Calculated properties

crystal	space group	case	method	computed lowest direct band-gap energy E_dir [eV]
HfGeO4	I41/a	+0.75% uniaxial strain along [110]	HSE06@PBE	5.895